DFT results

| Crystal | Symmetry | System | Method | Remark | Result |
|---|---|---|---|---|---|
| parkerite-type Pd3Bi2Se2 | - | crystal structure from r²SCAN, lattice constants ordered c < b < a | r2SCAN + Boltzmann transport with a constant relaxation time | this method missed its lab check on Hall coefficients for a constant mean free path; the mean Hall coefficient's sign depends on the scattering that is assumed | ordinary weak-field Hall coefficient at 295 K (negative if electron-like) (averaged over directions) 3.12 ×10⁻¹⁰ m³/C |
| (001)-oriented ferroelectric PbTiO3 film (P4mm) sandwiched between short-circuited ruthenium-terminated RuAl(001) electrodes | - | 17 cation layers, PbO-terminated, CsCl-type RuAl strained to match the film, abrupt interfaces, single domain | LDA on r2SCAN+rVV10 geometries | not checked against measurements; the electrode is strained by up to 8.0%; a band edge may be pinned at the Fermi level | out-of-plane electric field in the film (negative if it opposes the polarization) 0.3 MV/cm |
| rutile (TiO2)_16 cell with Mg occupying 1 of the Ti sites and 1 of the interstitial sites | - | most stable of the configurations tested, unstressed, monoclinic Cm | r2SCAN+rVV10 | not checked against measurements; the rutile cell can't hold a distortion that may lower it | mean bond length of Ti 1.934 Å; shortest bond of Ti 1.752 Å; effective coordination number of Ti 5.4; largest displacement of Ti from its ideal site 0.40 Å; mean bond length of Mg 2.018 Å; shortest bond of Mg 1.914 Å |
| polar orthorhombic (Pca21) Hf0.5Zr0.5O2 with uncompensated vacancies on 1.56% of the O sites | - | (001) film at 0% biaxial strain, one quasi-random Hf16Zr16O63 cell | DFT-PBEsol | not checked against measurements | mean static permittivity (at fixed strain) 24.2; static permittivity normal to the film (at fixed strain) 24.6; mean optical permittivity 5.55; static permittivity along the long axis a (at fixed strain) 21.4; static permittivity along b (at fixed strain) 26.6; static permittivity along the polar axis c (at fixed strain) 24.6 |
| aqueous species Al(C3H3O4)(H2O)4²⁺ | - | octahedral, singlet, ligand bound by 2 carboxyl O, protonated at carboxyl O; ligand, in any protonation state: malonate | B3LYP-D4/C-PCM with 12 explicit outer waters | - | mean bond length from Al to the ligand's carboxyl O 1.893 Å; mean bond length from Al to water 1.906 Å; number of hydrogen bonds donated to the outer waters 9; number of hydrogen bonds accepted from the outer waters 3 |
| B4 ZnO | - | substitutional Cu impurity at the Zn site (Cu_Zn) | r2SCAN with HSE06 band edges | this method missed its lab check on levels | zero phonon line (electron capture at charge +1) 1.59 eV; relaxation energy (electron capture at charge +1) 0.36 eV; mean phonon energy (electron capture at charge +1) 62 meV; lower bound on the Huang Rhys factor (electron capture at charge +1) 5.9; classical barrier to nonradiative capture (electron capture at charge +1) 1.04 eV; emission width at 300 K (electron capture at charge +1) 0.39 eV |
| an isolated pair of neutral Ne and Cu atoms | - | lowest electronic state found, spin-unrestricted | scalar-relativistic r2SCAN | - | expectation value of S² (0.45 Å apart) 0.76; expectation value of S² (0.5 Å apart) 0.76; expectation value of S² (0.6 Å apart) 0.75; expectation value of S² (0.7 Å apart) 0.75; expectation value of S² (0.8 Å apart) 0.75; expectation value of S² (0.9 Å apart) 0.75 |
| bare TiN(100) versus amorphous SiO2 with 4.1 OH per nm² | - | initial uptake of tetraisopropoxohafnium with no inhibitor, P_prec = 10 Pa | transition-state theory on rev-vdW-DF2//r2SCAN+rVV10 (no better than guessing on published processes) | this method missed its lab check on sticking probabilities; first steps on ideal surfaces, not a film's selectivity; one patch of a glass that a learned potential made; the slab has a lower form; this approach missed its lab check on selectivity; uptake on TiN(100) may be too high | log10 of the uptake rate on TiN(100) over that on SiO2 (150 °C) 0.0; log10 of the uptake rate on TiN(100) over that on SiO2 (250 °C) 0.0; log10 of the uptake rate on TiN(100) over that on SiO2 (350 °C) 0.2 |
| pristine ruthenium (0001) substrate | - | surface Ru atom (bonded to 9 Ru, and to N of the adsorbate; 0.1 Å above the adsorbate-free surface's top heavy atom; one of 2 alike) beside intact adsorbed Ti(NMe2)4, adsorbed at an areal density of 0.99/nm² | r2SCAN ΔSCF on r2SCAN+rVV10 geometries | its lab check passed, but had no case like this | core-level Ru 3d5/2 binding energy (from the Fermi level, calibrated to one measured line) 279.82 eV; core-level Ru 3d5/2 binding-energy shift (relative to the substrate's own line) -0.17 eV; initial-state part of the Ru 3d5/2 shift (relative to the substrate's own line) -0.18 eV; final-state (screening) part of the Ru 3d5/2 shift (relative to the substrate's own line) 0.01 eV |
| P42/nmc polymorph of ZrO2 with an overall cation-site Sr occupancy of 6.25%, a compensating O-site vacancy fraction of 3.12% and the dopants ordered to fill contiguous cation planes one at a time, perpendicular to the polar polymorph's c axis | - | variable-cell relaxation to zero stress, Zr30Sr2O62 supercell | HSE06 on r2SCAN+rVV10 geometries | not checked against measurements; the tetragonal cell is distorted, and is tetragonal only on average | highest filled level relative to the polar Pca21 phase's (aligned at the anions) 0.02 eV; lowest empty level relative to the polar Pca21 phase's (aligned at the anions) 0.18 eV |
| reactant-side complex along the gas-phase abstraction path from WF6 + SiCl3 to WF5 + SiCl3F | - | doublet state | r2SCAN-D4//ωB97X-D3(BJ) | not checked against measurements; strong spin-orbit coupling is left out | enthalpy at 298 K relative to the separated reactants -5.4 kJ/mol |
| NH adlayer on the Rh(111) surface | - | cell cross-section 1.01 nm^2 | rev-vdW-DF2 | - | work function (15.9 per nm²) 1.84 eV; mean Bader charge per adsorbate (15.9 per nm²) -0.53 e |
| zinc-blende CdS | F-43m | Si on Cd's site, in the growth that favours it most, with chemical potentials relative to the elements of 0 eV for Si and -0.39 eV for Cd | r2SCAN with HSE06 band edges | not checked against measurements | formation energy with Fermi level at valence band top (charge +2) -2.11 eV; formation energy with Fermi level in mid gap 0.00 eV |
| AlN(0001) with 0.75 ML NH2 + 0.25 ML NH3 on the surface Al atoms | - | reaction N-H* + Ru(cymene)(chd) → N-Ru(cymene)(chd·H)* (Ru(cymene)(chd) = (1,3-cyclohexadiene)(p-cymene)ruthenium), 1.00 nm² supercell, gas pressure 10 Pa | transition-state theory on optB88-vdW//r2SCAN+rVV10 | r2SCAN+rVV10 missed its lab check on sticking probabilities; a higher saddle may lie on the way; a lower path may exist; crowded by its periodic images; the polar slab has an unscreened field | Arrhenius activation energy of the reaction from the adsorbed state (250 °C) 2.11 eV; log10 of the rate constant of the reaction from the adsorbed state in s⁻¹ (250 °C) -8.4; log10 of the forward rate per site in s⁻¹, ignoring the reverse reaction (250 °C) -12.2 |
| gas-phase dissociative electron attachment e⁻ + SiH2MeCl → SiH2Me + Cl⁻ | - | - | r2SCAN-D4//ωB97X-D3(BJ) | not checked against measurements | thermochemical threshold energy at 0 K 1.12 eV |
| amorphous In-Ga-Zn oxide (In:Ga:Zn = 1:2:1) | - | O atom (bonded to 1 Ga and 3 Zn; 3.46 Å from the defect) at an O vacancy (charge 0; the missing O was bonded to 1 In, 2 Ga and 1 Zn; nearest metals In at 1.4 Å, Ga at 1.8 Å, Zn at 2.5 Å, Ga at 2.5 Å and Ga at 3.5 Å) | DFT (r2SCAN) | such values missed their lab check; a learned potential made the glass | quadrupole coupling C_Q of ¹⁷O -2.15 MHz; field-gradient asymmetry η 0.68 |
| dissociation of adsorbed SiBrCl into SiBr* and Cl* on Si-terminated NbSi2(10-12) | - | - | optB88-vdW//rev-vdW-DF2 | not checked against measurements | reaction energy (each species adsorbed separately) -0.84 eV |
| gas-phase ion-pair formation e⁻ + TiCpH → TiH⁺ + Cp⁻ + e⁻ | - | - | CCSD(T)//ωB97X-D3(BJ) | not checked against measurements | thermochemical threshold energy at 0 K 9.45 eV |
| hydrogenated amorphous silicon carbide (SiC:H) with 42% H (modelled as Si40C44H60) | - | reaction Si-C + H2 → Si-H + H-C of one molecule with one Si-C bond, at one 1.88 Å bond picked as typical, with the attacked Si bonded to 1 H and 3 C, and the leaving C to 2 H and 2 Si at angles of 108°, 111° and 112° to the bond, before the molecule comes | r2SCAN+rVV10 | the glass is a bond-switching model | Bader charge of the attacked Si 2.71 e; Bader charge of the leaving C -1.44 e |
| gaseous B(NH2)2⁻ | - | singlet, anion of: diamidoboron | ωB97X-D3(BJ) | - | B-N distance (center to ligand) 1.446 Å; N-B-N angle 112 degrees |
| free-standing monolayer 1T-PtS2 | - | - | dielectric-dependent range-separated hybrid r2SCAN | such values missed their lab check | valence band maximum relative to the vacuum level -7.26 eV |
| hydroxylated α-Al2O3 substrate, (0001) face, bridging OH site density 15.3 nm⁻² | - | reaction O-H* + TaCl5 → O-TaCl4* + HCl (first ligand exchange), periodic surface cell, 1.37 nm² | r2SCAN+rVV10 | - | length of the new Ta-O bond in the product 1.76 Å |
| α-quartz SiO2 | P3221 | Ir on Si's site, charge -3, spin 1, about C1 symmetry, nucleus: O with 2 Si at 1.61 Å, 3.37 Å from the atom with the most spin | hybrid DFT (HSE06) | the ground state is unsure | net p spin on the atom (in its PAW sphere) 0.005 electrons |
| tetragonal Au2Be | I4/mmm | - | LAK | not checked against measurements | product ρλ of resistivity and mean free path (constant mean free path, along a) 8.71 ×10⁻¹⁶ Ω m²; product ρλ of resistivity and mean free path (constant mean free path, along c) 8.81 ×10⁻¹⁶ Ω m²; product ρλ of resistivity and mean free path (constant mean free path, averaged over directions) 8.75 ×10⁻¹⁶ Ω m² |
| pristine copper (111) surface | - | one impact of a neutral 5 eV H atom, incident along the normal, on a line that passes 0.71 Å from Cu at the top and 1.90 Å from Cu at the top, slab at 0 K | r2SCAN molecular dynamics | not checked against measurements; one trajectory, not a mean; leaves out the loss to the electrons, which may be larger | exit angle of the reflected H (from the normal) 26 degrees; scattering angle of the reflected H (from its incident direction) 154 degrees |
| the reaction AlH2(CH3CH(CH3)O)* → AlH(CH3CH(CH3)O)* + H* on Al-terminated γ-TiAl(110) | - | - | harmonic transition-state theory on optB88-vdW//rev-vdW-DF2 | the same calculation in rev-vdW-DF2 missed its lab check on barriers; the saddle has no imaginary mode on a rigid slab | log10 of the forward rate constant in s⁻¹ (200 °C) 12.2; log10 of the forward rate constant in s⁻¹ (300 °C) 12.3; log10 of the forward rate constant in s⁻¹ (400 °C) 12.3; log10 of the backward rate constant in s⁻¹ (300 °C, per site at unit coverages) 8.4; log10 of the reaction probability per collision from the gas (300 °C) 0.0 |
| N occupying the oxygen site in a-Ga2O3 | - | O site originally coordinated by three Ga atoms at 1.81, 1.89 and 1.90 Å | hybrid DFT (HSE06) | a learned potential made the glass; not checked against measurements, and a related check on crystals missed; the RPA puts such levels lower in energy; one site in one model | transition level below conduction band (+1/-1) 1.36 eV |
| amorphous phase of In-Ga-Zn-O with 3:1:1 cation stoichiometry | - | nearest metal to an H on metal at an O vacancy holding one H (charge -1; with two electrons trapped on metals) | HSE06 ΔSCF on r2SCAN geometries | not checked against measurements; a learned potential made the glass; without the cell's charged background, about 0.2 eV higher per unit of positive charge; most sites may ionize in a larger cell; most sites are probably less stable than at charge +1 | core-level Zn 2p binding-energy shift (relative to its element's mean in the defect-free film, mean over 5 sites where that is Zn) 0.04 eV; core-level Zn 2p binding-energy shift (relative to its element's mean in the defect-free film, lowest of 5 sites where that is Zn) -0.35 eV; core-level Zn 2p binding-energy shift (relative to its element's mean in the defect-free film, highest of 5 sites where that is Zn) 0.90 eV |
| Ga3≡N• dangling bond near the SiO2/polar Al0.25Ga0.75N interfaces | - | in the Al0.25Ga0.75N, 1.1 Å away from interface 2 with SiO2, nitrogen face (000-1) | hybrid DFT (HSE06) | one site in one model; this method missed its lab check | isotropic N-14 hyperfine coupling of the atom with the most spin (charge state 0) 36.9 MHz |
| Ge-I | - | C–vacancy complex (C_Ge–Vac_Ge), total magnetization (μB): 0 for q = 0, 1 for q = -1 | hybrid DFT (HSE06) | the spin is unsure; may be a broken-symmetry spin state | transition level above valence band (0/-1) 0.16 eV; transition level below conduction band (0/-1) 0.63 eV |
| CH3N(CH2)CH2CHN(C)CH3 adsorbed on Al/Co-terminated CoAl(110) | - | - | optB88-vdW//rev-vdW-DF2 | the same calculation in rev-vdW-DF2 missed its lab check | formation energy (against CH4(g), NH3(g) and H2(g)) 5.76 eV |
| t-HfO2 | - | Ni interstitial (Ni_i) | DD-RSH-CAM | - | distance from the Ni atom to its nearest neighbour, O (charge +4) 1.78 Å; distance from the Ni atom to its nearest neighbour, O (charge +2) 1.99 Å; distance from the Ni atom to its nearest neighbour, O (charge +1) 2.02 Å; distance from the Ni atom to its nearest neighbour, O (charge -2) 1.98 Å |